DFT results

Calculations on (0001)-oriented wurtzite Al₀.₆₇Sc₀.₃₃N between shorted (110)-oriented molybdenum electrodes (8 cation planes thick, ordered alloy with zigzag chains of the rarer cation, bcc Mo strained to fit the film, abrupt single-domain model, with Pt in place of the metal of the electrode's first plane at its top interface, polarized away from the top interface, at the interface that the polarization points away from) with r2SCAN+rVV10 (remark: not checked against measurements; an electrode reconstructed) yield a N_contacts/A for Sc(film)–Pt(electrode) of 10.9 per nm², a shortest Sc(film)–Pt(electrode) distance of 2.76 Å and an average contact length d_avg from scandium in the film to platinum in the electrode of 3.15 Å.